Relaxed structures from a DFT study of B on Si's site next to Mg on Si's site in SiC (P63mc)

They can include metastable forms and reference structures, such as a clean host or a free molecule. Learned potentials proposed many of the starting structures, and made any amorphous part.

A periodic cell (BC200MgSi198, charge -2, net moment 1 μB), relaxed in r2SCAN:
400
Lattice="15.3893 0 0 -7.6947 13.3275 0 0 0 20.1545" pbc="T T T"
Si 0 0 0
Si 3.077 0 0
Si 6.154 0 0
Si 9.234 0.001 0
Si 12.311 0.001 -0.001
Si -1.54 2.666 0.001
Si 1.539 2.664 0.001
Si 4.616 2.665 0.001
Si 7.695 2.666 0.001
Si 10.772 2.666 0
Si -3.079 5.331 0
Si -0.001 5.331 0
Si 3.078 5.331 -0.001
Si 6.156 5.332 0
Si 9.233 5.332 -0.001
Si -4.618 7.996 0
Si -1.54 7.996 0
Si 1.538 7.996 -0.001
Si 4.617 7.997 -0.001
Si 7.695 7.996 -0.001
Si -6.156 10.662 -0.001
Si -3.079 10.662 0
Si -0.001 10.662 -0.001
Si 3.078 10.662 -0.001
C -0.001 0 1.888
C 3.077 0 1.888
C 6.155 0 1.889
C 9.234 0 1.888
C 12.31 0 1.887
C -1.54 2.666 1.89
C 1.539 2.665 1.89
C 4.616 2.665 1.89
C 7.695 2.666 1.889
C 10.772 2.666 1.889
C -3.079 5.331 1.89
C -0.001 5.332 1.888
C 3.077 5.332 1.887
C 6.156 5.332 1.888
C 9.233 5.332 1.889
C -4.618 7.996 1.889
C -1.54 7.996 1.89
C 1.538 7.997 1.888
C 4.617 7.997 1.888
C 7.694 7.996 1.887
C -6.157 10.662 1.888
C -3.079 10.662 1.889
C 0 10.661 1.887
C 3.077 10.662 1.888
C 6.154 10.662 1.885
Si -0.001 1.776 2.524
Si 3.077 1.774 2.526
Si 6.155 1.777 2.522
Si 9.233 1.777 2.522
Si 12.311 1.777 2.523
Si -1.54 4.442 2.523
Si 1.539 4.443 2.52
Si 4.616 4.443 2.52
Si 7.694 4.443 2.523
Si 10.772 4.443 2.523
Si -3.08 7.109 2.524
Si -0.001 7.108 2.522
Si 3.078 7.108 2.521
Si 6.156 7.109 2.522
Si 9.233 7.109 2.523
Si -4.618 9.773 2.521
Si -1.54 9.774 2.522
Si 1.538 9.774 2.521
Si 4.617 9.774 2.522
Si 7.692 9.773 2.519
Si -6.156 12.44 2.523
Si -3.081 12.44 2.525
Si 0 12.439 2.52
Si 3.078 12.439 2.521
Si 6.155 12.438 2.52
C -0.002 1.774 4.415
C 3.077 1.773 4.42
C 6.156 1.777 4.413
C 9.233 1.777 4.416
C 12.311 1.777 4.416
C -1.54 4.442 4.417
C 1.538 4.446 4.41
C 4.616 4.446 4.411
C 7.694 4.443 4.416
C 10.772 4.443 4.416
C -3.08 7.109 4.418
C -0.001 7.109 4.415
C 3.077 7.11 4.414
C 6.156 7.109 4.416
C 9.232 7.109 4.417
C -4.619 9.773 4.411
C -1.54 9.774 4.415
C 1.538 9.774 4.415
C 4.616 9.774 4.416
C 7.689 9.772 4.407
C -6.156 12.439 4.413
C -3.081 12.439 4.417
C 0.002 12.437 4.409
C 3.077 12.439 4.413
C 6.152 12.436 4.41
Si 9.233 -0.001 5.041
Si -1.537 2.663 5.046
Si 1.539 2.667 5.041
Si 4.615 2.668 5.041
Si 7.692 2.665 5.044
Si 10.772 2.665 5.043
Si -3.079 5.332 5.044
Si 0 5.331 5.042
Si 3.077 5.331 5.041
Si 6.154 5.333 5.043
Si 9.232 5.333 5.043
Si -4.621 8.001 5.049
Si -1.54 7.998 5.042
Si 1.538 7.997 5.041
Si 4.617 7.998 5.043
Si 7.695 8.001 5.047
Si -3.082 10.663 5.044
Si -0.002 10.663 5.042
Si 3.078 10.663 5.043
Si 6.157 10.663 5.048
Si 9.225 10.661 5.033
Si -1.538 13.325 5.04
Si 4.617 13.326 5.042
Si 7.691 13.32 5.047
Si -4.62 13.322 5.066
C 9.235 -0.001 6.926
C -1.539 2.663 6.932
C 1.538 2.675 6.912
C 4.616 2.674 6.913
C 7.693 2.665 6.93
C 10.772 2.666 6.929
C -3.08 5.333 6.931
C -0.001 5.334 6.927
C 3.078 5.333 6.927
C 6.157 5.335 6.928
C 9.233 5.333 6.929
C -1.539 7.997 6.927
C 1.538 7.998 6.928
C 4.616 7.998 6.928
C 7.696 8.002 6.932
C 10.767 8.003 6.935
C -3.082 10.659 6.926
C -0.003 10.663 6.929
C 3.078 10.663 6.929
C 6.159 10.662 6.934
C 9.216 10.653 6.895
C -1.531 13.321 6.911
C 4.614 13.326 6.925
C 7.685 13.313 6.918
C -4.622 13.322 6.962
Si 1.508 0.899 7.579
Si 4.639 0.897 7.578
Si 7.694 0.884 7.566
Si 10.774 0.886 7.561
Si 13.854 0.878 7.569
Si 3.077 3.548 7.559
Si 0.003 3.554 7.566
Si 6.152 3.556 7.566
Si 9.232 3.555 7.562
Si 12.313 3.553 7.563
Si -1.539 6.221 7.561
Si 1.539 6.219 7.56
Si 4.617 6.221 7.561
Si 7.695 6.229 7.563
Si 10.769 6.227 7.564
Si -3.08 8.887 7.565
Si -0.002 8.887 7.561
Si 3.079 8.886 7.561
Si 6.157 8.889 7.566
Si 9.229 8.91 7.592
Si -4.653 11.513 7.569
Si 7.714 11.541 7.597
Si -1.55 11.555 7.56
Si 1.537 11.551 7.561
Si 4.623 11.55 7.564
C 1.372 0.975 9.385
C 4.773 0.968 9.388
C -4.755 11.211 9.421
C 7.73 0.885 9.458
C 10.775 0.888 9.455
C 13.825 0.871 9.458
C -0.013 3.584 9.457
C 3.078 3.553 9.45
C 6.171 3.588 9.457
C 9.237 3.561 9.455
C 12.31 3.557 9.456
C -1.541 6.226 9.454
C 1.539 6.223 9.455
C 4.617 6.225 9.455
C 7.705 6.245 9.455
C 10.767 6.235 9.456
C -3.066 8.865 9.457
C 0.002 8.887 9.455
C 3.079 8.886 9.455
C 6.153 8.888 9.456
C 9.228 8.969 9.484
C 1.539 11.549 9.456
C 4.63 11.548 9.456
C 7.788 11.496 9.49
C -1.562 11.553 9.454
Si 6.159 0.023 10.066
Si 9.244 0.002 10.078
Si -1.534 2.656 10.072
Si 1.522 2.65 10.062
Si 4.631 2.653 10.063
Si 7.695 2.667 10.073
Si 10.773 2.666 10.075
Si -3.082 5.339 10.075
Si -0.005 5.338 10.078
Si 3.08 5.322 10.073
Si 6.166 5.35 10.077
Si 9.234 5.341 10.075
Si -1.535 7.995 10.08
Si 1.541 7.999 10.076
Si 4.622 8.001 10.076
Si 7.712 8.036 10.078
Si 10.749 8.032 10.075
Si -3.106 10.643 10.093
Si -0.013 10.668 10.076
Si 3.087 10.663 10.076
Si 6.205 10.671 10.073
B 9.215 10.662 10.096
Si -7.681 13.307 10.062
Mg -4.637 13.302 10.05
Si 4.614 13.325 10.077
C 9.231 10.664 11.858
C 0.001 -0.001 11.966
C 6.158 0 11.969
C 9.237 -0.001 11.97
C -1.537 2.664 11.966
C 1.541 2.663 11.965
C 4.617 2.664 11.966
C 7.695 2.667 11.967
C 10.773 2.666 11.967
C -3.078 5.334 11.966
C 0.001 5.334 11.969
C 3.078 5.331 11.966
C 6.157 5.337 11.968
C 9.234 5.334 11.966
C -4.617 8 11.966
C -1.536 7.997 11.97
C 1.54 7.997 11.967
C 4.617 7.998 11.967
C 7.694 8.001 11.967
C -3.076 10.662 11.976
C -0.001 10.663 11.968
C 3.079 10.662 11.967
C 6.157 10.663 11.966
C 4.615 13.326 11.969
C -4.614 13.315 12.136
Si 3.078 1.749 12.601
Si 0.009 1.767 12.588
Si 6.15 1.773 12.592
Si 9.233 1.777 12.593
Si 12.315 1.775 12.592
Si -1.537 4.44 12.591
Si 1.541 4.432 12.59
Si 4.618 4.434 12.59
Si 7.694 4.444 12.592
Si 10.772 4.445 12.592
Si -3.082 7.115 12.591
Si 0.001 7.108 12.597
Si 3.08 7.106 12.593
Si 6.16 7.114 12.593
Si 9.233 7.116 12.589
Si -4.646 9.796 12.56
Si -1.545 9.777 12.596
Si 1.539 9.776 12.593
Si 4.625 9.777 12.59
Si 7.724 9.795 12.559
Si -6.141 12.42 12.574
Si -3.093 12.449 12.611
Si -0.006 12.444 12.593
Si 3.081 12.44 12.597
Si 6.167 12.441 12.588
C 0.002 1.775 14.494
C 3.078 1.794 14.513
C 6.155 1.776 14.496
C 9.234 1.778 14.493
C 12.312 1.777 14.492
C -1.539 4.443 14.492
C 1.538 4.444 14.493
C 4.619 4.445 14.492
C 7.695 4.443 14.492
C 10.773 4.443 14.491
C -3.078 7.11 14.491
C 0.001 7.108 14.495
C 3.078 7.108 14.492
C 6.156 7.11 14.492
C 9.234 7.109 14.489
C -4.623 9.78 14.481
C -1.537 9.771 14.495
C 1.54 9.774 14.492
C 4.618 9.774 14.491
C 7.699 9.775 14.478
C -6.174 12.422 14.503
C -3.057 12.429 14.518
C 0.004 12.439 14.495
C 3.078 12.439 14.495
C 6.152 12.44 14.491
Si 9.234 -0.001 15.113
Si 12.314 -0.001 15.111
Si -1.534 2.663 15.11
Si 1.542 2.666 15.116
Si 4.614 2.667 15.117
Si 7.692 2.665 15.112
Si 10.773 2.666 15.111
Si -3.077 5.333 15.11
Si 0.001 5.33 15.111
Si 3.078 5.33 15.11
Si 6.155 5.333 15.11
Si 9.233 5.334 15.11
Si -4.619 8.006 15.104
Si -1.539 7.997 15.112
Si 1.54 7.997 15.112
Si 4.618 7.998 15.11
Si 7.696 8.004 15.103
Si -3.08 10.662 15.113
Si -0.001 10.663 15.112
Si 3.08 10.662 15.111
Si 6.162 10.662 15.103
Si 9.229 10.663 15.113
Si -4.62 13.323 15.089
Si -1.537 13.324 15.12
Si 7.697 13.32 15.111
C 3.077 -0.001 17
C 6.16 0.002 17.013
C 9.234 0.001 17.006
C 12.312 0.001 17.005
C 15.387 0.001 17.008
C -1.54 2.666 17.005
C 1.536 2.667 17.011
C 4.62 2.668 17.011
C 7.696 2.667 17.006
C 10.773 2.666 17.004
C -3.078 5.331 17.004
C -0.001 5.331 17.005
C 3.078 5.331 17.005
C 6.156 5.331 17.004
C 9.234 5.332 17.003
C -4.617 7.997 17.001
C -1.539 7.996 17.006
C 1.539 7.997 17.005
C 4.617 7.997 17.004
C 7.695 7.998 17.001
C -3.079 10.657 17.009
C 0 10.662 17.006
C 3.078 10.662 17.004
C 6.157 10.662 17.001
C 9.233 10.658 17.009
Si 1.54 0.887 17.631
Si 4.614 0.887 17.632
Si 7.695 0.89 17.637
Si 10.773 0.889 17.633
Si 13.852 0.889 17.634
Si 0 3.553 17.636
Si 3.078 3.553 17.635
Si 6.156 3.554 17.636
Si 9.234 3.555 17.633
Si 12.312 3.554 17.633
Si -1.539 6.22 17.633
Si 1.539 6.219 17.633
Si 4.617 6.219 17.632
Si 7.695 6.222 17.631
Si 10.772 6.222 17.631
Si -3.08 8.885 17.635
Si -0.001 8.885 17.633
Si 3.078 8.885 17.633
Si 6.157 8.886 17.63
Si 9.234 8.886 17.633
Si -4.618 11.552 17.631
Si -1.541 11.55 17.634
Si 1.539 11.551 17.633
Si 4.619 11.551 17.631
Si 7.696 11.551 17.632
C 1.539 0.888 19.531
C 4.616 0.888 19.531
C 7.695 0.89 19.534
C 10.772 0.889 19.531
C 13.849 0.889 19.532
C -0.001 3.554 19.533
C 3.077 3.554 19.533
C 6.156 3.555 19.533
C 9.234 3.555 19.531
C 12.311 3.555 19.531
C -1.54 6.219 19.531
C 1.538 6.22 19.531
C 4.617 6.22 19.53
C 7.695 6.22 19.529
C 10.772 6.22 19.53
C -3.079 8.884 19.533
C -0.001 8.885 19.531
C 3.078 8.885 19.531
C 6.156 8.885 19.529
C 9.233 8.884 19.531
C -4.617 11.551 19.531
C -1.539 11.55 19.532
C 1.539 11.551 19.531
C 4.616 11.551 19.529
C 7.694 11.55 19.531
Si 6.156 10.662 20.152
